| Formula | Case | Method | Remark | Valence band maximum of HfSe$_{2}$ relative to the vacuum level below the polar layer [eV] | CBM offset ΔE$_{CBM}$ of HfSe$_{2}$ referenced to the polar layer [eV] | HfSe$_{2}$ CBM referenced to the vacuum level on the polar-layer side [eV] |
|---|---|---|---|---|---|---|
| monolayer of HfSe$_{2}$ atop a polar Ga$_{2}$Se$_{3}$ monolayer isostructural with α-In$_{2}$Se$_{3}$ | (1×1)/(1×1) heterostructure, polar layer lattice-matched by strain and polarized away from the HfSe$_{2}$ on its six-coordinate side | r2SCAN+rVV10 | not checked against measurements | -4.631 | -0.275 | -3.755 |